Crystal & Symmetry & Case & Method & Remark & Result \\
\hline
ordered W$_{0.4}$Mo$_{0.6}$S$_{1.2}$Se$_{0.8}$ & Cm & - & rVV10 & - & m$_{h}$* (harmonic average over directions) 0.818 mₑ; shear modulus (VRH average) 33.72 GPa; VRH-averaged elastic modulus E 83.72 GPa; Hill-averaged Poisson ratio 0.241 \\
Sr$_{2}$MgSb$_{2}$ & Cmc2$_{1}$ & - & DFT-PBEsol & - & m$_{h}$* (harmonic average over directions) 0.400 mₑ; shear modulus (VRH average) 19.66 GPa; VRH-averaged elastic modulus E 49.26 GPa; Hill-averaged Poisson ratio 0.253; longitudinal sound velocity v$_{l}$ (polycrystalline) 3.651 km/s \\
ordered W$_{0.2}$Mo$_{0.8}$Se$_{2}$ & Cm & - & r²SCAN+D3(BJ) & - & m$_{h}$* (harmonic average over directions) 0.880 mₑ \\
Cd$_{2}$TaNbO$_{7}$ & Cm & - & DFT-PBEsol & doubtful & m$_{h}$* (harmonic average over directions) 1.665 mₑ \\
CsLiMoO$_{4}$ & P6$_{3}$ & - & DFT-PBEsol & doubtful & m$_{h}$* (harmonic average over directions) 6.289 mₑ \\
Bi$_{5}$SbS$_{4}$Te$_{5}$ & Cm & 2D sheet, 2-layer & rVV10 & - & m$_{h}$* (harmonic average over directions) 1.293 mₑ \\
double perovskite MgLa$_{2}$ZrO$_{6}$ & - & - & r²SCAN+D3(BJ) & doubtful & m$_{h}$* (harmonic average over directions) 1.821 mₑ \\
Cs$_{2}$ReFBr$_{5}$ & I4mm & - & r²SCAN+D3(BJ) & not the ground state; doubtful & m$_{h}$* (harmonic average over directions) 2.792 mₑ \\
ordered Hf$_{2.75}$Ti$_{0.25}$N$_{4}$ & Pm & - & DFT-PBEsol & - & m$_{h}$* (harmonic average over directions) 0.719 mₑ; frequency of the highest optical mode at Γ in the computed cell 796.7 1/cm \\
Cu$_{2}$ZrSTe$_{2}$ & C2/m & - & DFT (LDA) & doubtful: the gap is so narrow that the bands may be inverted & m$_{h}$* (harmonic average over directions) 0.298 mₑ \\
CuAg$_{5}$As$_{2}$S$_{8}$ & C2 & - & WC & doubtful & m$_{h}$* (harmonic average over directions) 0.278 mₑ \\
ordered SnS$_{1.5}$Se$_{0.5}$ & Cm & - & DFT (LDA) & doubtful & m$_{h}$* (harmonic average over directions) 0.564 mₑ \\